Computed values

According to HSE06 hybrid DFT, Hf on Al's site next to Sc on Al's site in wurtzite AlN [P63mc] (charge -1, spin 1, about Cs symmetry, nucleus: Al with 4 N at 1.84 to 1.89 Å, 3.24 Å from the atom with the most spin, mean of 2 alike) (remark: the isotropic part lacks core polarization) has a smallest-magnitude principal value of the ²⁷Al hyperfine tensor of 14.3 MHz, an intermediate-magnitude principal value of the ²⁷Al hyperfine tensor of 14.7 MHz and a largest-magnitude principal value of the ²⁷Al hyperfine tensor of 17.1 MHz.